anisotropic Eliashberg theory in PBEsol gives ordered Hf0.5Zr0.5N (R-3m) a superconducting temperature by anisotropic Eliashberg theory of 7.5 K. anisotropic Eliashberg theory in PBEsol gives ZrCu2Zn (Fm-3m) a superconducting temperature by anisotropic Eliashberg theory of 0.0 K. anisotropic Eliashberg theory in PBEsol gives HfTcB2 (Pnma) a superconducting temperature by anisotropic Eliashberg theory of 0.6 K. anisotropic Eliashberg theory in PBEsol predicts that TiNbB2 (Amm2) has a superconducting temperature by anisotropic Eliashberg theory of 0.0 K. anisotropic Eliashberg theory in PBEsol predicts that ordered Zr4.5Ti0.5In (P4/mmm) has a superconducting temperature by anisotropic Eliashberg theory of 4.1 K. anisotropic Eliashberg theory in PBEsol gives Y3AsSe2 (Immm) a superconducting temperature by anisotropic Eliashberg theory of 0.2 K.